[r2SCAN meta-GGA] Ni₃BeSi₄ (space group R3̄m): calculated E_gap = 0.0 eV
[HSE06 hybrid DFT] Sc(C2H3O2)(OCN)F (space group P1): calculated E_gap = 5.7 eV
[HSE06 hybrid DFT] LiGeBO₃ (space group P6₃): calculated E_gap = 5.0 eV
[GW (G0W0@r²SCAN)] Li₃Ti₄PdPt₃In₃Sn (space group Cm), start: r²SCAN: calculated E_gap = 0.9 eV